Formula; Space group; Theory; Result
IrFe4Mo; F-43m, No. 216; r²SCAN; "unscreened Drude plasma energy 3.51 eV; lowest bulk plasmon energy 17.04 eV; opaque-surface solar absorptance α_sol 37 %; light transmittance τv of a 10 nm layer 12 %; mean imaginary part of the interband dielectric function from 800 to 2500 nm 51"
IrHfBa; P4/nmm, No. 129; r²SCAN; "unscreened Drude plasma energy 2.55 eV; smallest principal value of unscreened ħω_p 1.37 eV; lowest bulk plasmon energy 11.28 eV; plasmonic figure of merit −ε′/ε″ at 633 nm 0.09; opaque-surface solar absorptance α_sol 52 %; light transmittance τv of a 10 nm layer 35 %"
Sn2ZnAgBa2; P-6m2, No. 187; r²SCAN; "unscreened Drude plasma energy 2.92 eV; smallest principal value of unscreened ħω_p 0.37 eV; lowest bulk plasmon energy 9.94 eV; plasmonic figure of merit −ε′/ε″ at 633 nm 0.17; opaque-surface solar absorptance α_sol 53 %; light transmittance τv of a 10 nm layer 44 %"
Mg2ZnAl2; P4/mbm; r²SCAN; "unscreened Drude plasma energy 6.32 eV; smallest principal value of unscreened ħω_p 5.84 eV; lowest bulk plasmon energy 12.92 eV; plasmonic figure of merit −ε′/ε″ at 633 nm 0.78; opaque-surface solar absorptance α_sol 24 %; light transmittance τv of a 10 nm layer 11 %"
CuPdCaSi2; I-4m2, No. 119; r²SCAN; "unscreened Drude plasma energy 5.64 eV; smallest principal value of unscreened ħω_p 5.33 eV; lowest bulk plasmon energy 14.92 eV; plasmonic figure of merit −ε′/ε″ at 633 nm 0.76; opaque-surface solar absorptance α_sol 38 %; light transmittance τv of a 10 nm layer 47 %"
YPd2In7; I4/mmm; r²SCAN; "unscreened Drude plasma energy 5.28 eV; smallest principal value of unscreened ħω_p 4.27 eV; lowest bulk plasmon energy 12.02 eV; plasmonic figure of merit −ε′/ε″ at 633 nm 0.47; opaque-surface solar absorptance α_sol 32 %; light transmittance τv of a 10 nm layer 18 %"
In2CuLa2; C2/m, No. 12; r²SCAN; "unscreened Drude plasma energy 2.24 eV; smallest principal value of unscreened ħω_p 1.95 eV; lowest bulk plasmon energy 11.61 eV; plasmonic figure of merit −ε′/ε″ at 633 nm 0.01; opaque-surface solar absorptance α_sol 46 %; light transmittance τv of a 10 nm layer 27 %"
Y2Se5; Cmcm, No. 63; r2SCAN+rVV10; "unscreened Drude plasma energy 6.24 eV; smallest principal value of unscreened ħω_p 0.07 eV; lowest bulk plasmon energy 2.75 eV; width of the transparent window on the high-energy side of the plasmon 0.00 eV; plasmonic figure of merit −ε′/ε″ at 633 nm 1.8; opaque-surface solar absorptance α_sol 40 %"
GaAu3Ca2; Cm, No. 8; r²SCAN; "unscreened Drude plasma energy 4.20 eV; smallest principal value of unscreened ħω_p 3.34 eV; lowest bulk plasmon energy 9.05 eV; plasmonic figure of merit −ε′/ε″ at 633 nm 0.41; opaque-surface solar absorptance α_sol 36 %; light transmittance τv of a 10 nm layer 34 %"
Pd8Ti2As; Immm, No. 71; r²SCAN; "unscreened Drude plasma energy 2.82 eV; smallest principal value of unscreened ħω_p 1.76 eV; lowest bulk plasmon energy 10.23 eV; opaque-surface solar absorptance α_sol 42 %; light transmittance τv of a 10 nm layer 14 %; width of the photon-energy range with hyperbolic dispersion 0.00 eV"
YCu2Se3; C2/m; r²SCAN; "unscreened Drude plasma energy 2.03 eV; smallest principal value of unscreened ħω_p 1.34 eV; lowest bulk plasmon energy 16.32 eV; opaque-surface solar absorptance α_sol 72 %; light transmittance τv of a 10 nm layer 72 %; width of the photon-energy range with hyperbolic dispersion 0.00 eV"
Cu5Ni5Y2; Pmmm, No. 47; r²SCAN; "unscreened Drude plasma energy 4.08 eV; lowest bulk plasmon energy 12.76 eV; plasmonic figure of merit −ε′/ε″ at 633 nm 0.29; opaque-surface solar absorptance α_sol 34 %; light transmittance τv of a 10 nm layer 23 %; width of the photon-energy range with hyperbolic dispersion 0.00 eV"
Al5PdRhCa; Imm2, No. 44; r²SCAN; "unscreened Drude plasma energy 4.95 eV; smallest principal value of unscreened ħω_p 4.23 eV; lowest bulk plasmon energy 15.10 eV; plasmonic figure of merit −ε′/ε″ at 633 nm 0.46; opaque-surface solar absorptance α_sol 34 %; light transmittance τv of a 10 nm layer 31 %"
GaCaSi; I4_1md, No. 109; r²SCAN; "unscreened Drude plasma energy 4.38 eV; smallest principal value of unscreened ħω_p 4.19 eV; lowest bulk plasmon energy 13.87 eV; opaque-surface solar absorptance α_sol 53 %; light transmittance τv of a 10 nm layer 36 %; width of the photon-energy range with hyperbolic dispersion 0.00 eV"
Nb12PtGa3; Pmmm; r²SCAN; "unscreened Drude plasma energy 2.93 eV; smallest principal value of unscreened ħω_p 2.45 eV; lowest bulk plasmon energy 19.79 eV; plasmonic figure of merit −ε′/ε″ at 633 nm 0.19; opaque-surface solar absorptance α_sol 34 %; light transmittance τv of a 10 nm layer 15 %"
Zn2PdBa; Cmcm, No. 63; r²SCAN; "unscreened Drude plasma energy 4.23 eV; smallest principal value of unscreened ħω_p 2.89 eV; lowest bulk plasmon energy 6.64 eV; plasmonic figure of merit −ε′/ε″ at 633 nm 0.67; opaque-surface solar absorptance α_sol 38 %; light transmittance τv of a 10 nm layer 39 %"
SrLaAuIn; F-43m; r²SCAN; "unscreened Drude plasma energy 4.38 eV; lowest bulk plasmon energy 10.87 eV; plasmonic figure of merit −ε′/ε″ at 633 nm 0.31; opaque-surface solar absorptance α_sol 41 %; light transmittance τv of a 10 nm layer 31 %; mean imaginary part of the interband dielectric function from 800 to 2500 nm 26"
RhCo3Te8; C2/m, No. 12; r2SCAN+rVV10; "unscreened Drude plasma energy 4.10 eV; smallest principal value of unscreened ħω_p 3.09 eV; lowest bulk plasmon energy 18.96 eV; opaque-surface solar absorptance α_sol 44 %; light transmittance τv of a 10 nm layer 22 %; width of the photon-energy range with hyperbolic dispersion 0.00 eV"
CuMg3Ca; Cmmm, No. 65; r²SCAN; "unscreened Drude plasma energy 5.29 eV; smallest principal value of unscreened ħω_p 4.23 eV; lowest bulk plasmon energy 10.61 eV; plasmonic figure of merit −ε′/ε″ at 633 nm 1.7; opaque-surface solar absorptance α_sol 21 %; light transmittance τv of a 10 nm layer 34 %"
IrTaHf2; P4/mmm, No. 123; r²SCAN; "unscreened Drude plasma energy 4.89 eV; smallest principal value of unscreened ħω_p 3.19 eV; lowest bulk plasmon energy 19.50 eV; plasmonic figure of merit −ε′/ε″ at 633 nm 0.31; opaque-surface solar absorptance α_sol 38 %; light transmittance τv of a 10 nm layer 30 %"
Pd8Ca; I4/mmm, No. 139; r²SCAN; "unscreened Drude plasma energy 4.70 eV; smallest principal value of unscreened ħω_p 4.59 eV; lowest bulk plasmon energy 8.42 eV; plasmonic figure of merit −ε′/ε″ at 633 nm 0.55; opaque-surface solar absorptance α_sol 33 %; light transmittance τv of a 10 nm layer 27 %"
AuPt4Pd4; I4/mmm, No. 139; r²SCAN; "unscreened Drude plasma energy 6.20 eV; smallest principal value of unscreened ħω_p 6.07 eV; plasmonic figure of merit −ε′/ε″ at 633 nm 0.90; opaque-surface solar absorptance α_sol 24 %; light transmittance τv of a 10 nm layer 21 %; width of the photon-energy range with hyperbolic dispersion 0.00 eV"
AlIn3Mg6; P-3m1, No. 164; r²SCAN; "unscreened Drude plasma energy 7.92 eV; smallest principal value of unscreened ħω_p 7.23 eV; lowest bulk plasmon energy 11.53 eV; plasmonic figure of merit −ε′/ε″ at 633 nm 2.4; opaque-surface solar absorptance α_sol 12 %; light transmittance τv of a 10 nm layer 18 %"
Pd2Ni3La; P6/mmm, No. 191; r²SCAN; "unscreened Drude plasma energy 4.08 eV; smallest principal value of unscreened ħω_p 3.89 eV; lowest bulk plasmon energy 8.58 eV; plasmonic figure of merit −ε′/ε″ at 633 nm 0.12; opaque-surface solar absorptance α_sol 39 %; light transmittance τv of a 10 nm layer 22 %"
Zr5Ge2Te; I4/mcm, No. 140; r²SCAN; "unscreened Drude plasma energy 2.51 eV; smallest principal value of unscreened ħω_p 2.26 eV; lowest bulk plasmon energy 17.56 eV; opaque-surface solar absorptance α_sol 48 %; light transmittance τv of a 10 nm layer 28 %; width of the photon-energy range with hyperbolic dispersion 0.00 eV"
GaInAg6Sr2; C2/m, No. 12; r²SCAN; "unscreened Drude plasma energy 3.92 eV; smallest principal value of unscreened ħω_p 3.66 eV; lowest bulk plasmon energy 7.93 eV; plasmonic figure of merit −ε′/ε″ at 633 nm 0.87; opaque-surface solar absorptance α_sol 28 %; light transmittance τv of a 10 nm layer 35 %"
V11Pt; Immm; r²SCAN; "unscreened Drude plasma energy 5.16 eV; smallest principal value of unscreened ħω_p 4.71 eV; lowest bulk plasmon energy 10.56 eV; plasmonic figure of merit −ε′/ε″ at 633 nm 0.13; opaque-surface solar absorptance α_sol 36 %; light transmittance τv of a 10 nm layer 18 %"
PtNb6C4; Cmcm, No. 63; r²SCAN; "unscreened Drude plasma energy 3.30 eV; smallest principal value of unscreened ħω_p 2.36 eV; lowest bulk plasmon energy 21.58 eV; opaque-surface solar absorptance α_sol 41 %; light transmittance τv of a 10 nm layer 22 %; width of the photon-energy range with hyperbolic dispersion 0.00 eV"
Hf2Sb3Te; Cm, No. 8; r2SCAN+rVV10; "unscreened Drude plasma energy 3.01 eV; smallest principal value of unscreened ħω_p 2.48 eV; lowest bulk plasmon energy 17.63 eV; opaque-surface solar absorptance α_sol 53 %; light transmittance τv of a 10 nm layer 22 %; width of the photon-energy range with hyperbolic dispersion 0.00 eV"
Ni2AsSe3; P-3m1, No. 164; r2SCAN+rVV10; "unscreened Drude plasma energy 4.51 eV; smallest principal value of unscreened ħω_p 3.53 eV; lowest bulk plasmon energy 20.96 eV; plasmonic figure of merit −ε′/ε″ at 633 nm 0.30; opaque-surface solar absorptance α_sol 34 %; light transmittance τv of a 10 nm layer 21 %"
Zn8AgSc3; P3m1, No. 156; r²SCAN; "unscreened Drude plasma energy 2.85 eV; smallest principal value of unscreened ħω_p 2.35 eV; lowest bulk plasmon energy 12.85 eV; plasmonic figure of merit −ε′/ε″ at 633 nm 0.50; opaque-surface solar absorptance α_sol 38 %; light transmittance τv of a 10 nm layer 28 %"
Zn4Au2Pd; Cmmm, No. 65; r²SCAN; "unscreened Drude plasma energy 7.03 eV; smallest principal value of unscreened ħω_p 6.76 eV; plasmonic figure of merit −ε′/ε″ at 633 nm 1.9; opaque-surface solar absorptance α_sol 22 %; light transmittance τv of a 10 nm layer 40 %; width of the photon-energy range with hyperbolic dispersion 0.00 eV"